When the (10-10) surface of CaMgSc2Zn4 (R-3m) (6.8 Å film) is calculated with DFT-HSE06 (remark: doubtful: it includes the strain energy of another functional's geometry), the surface energy σ is 1.13 J m-2.

We ran DFT-PBEsol on the (11-20) hexagonal LuTeH surface (P-6m2) (3.9 Å slab) and found that its surface energy σ is 0.69 J m-2.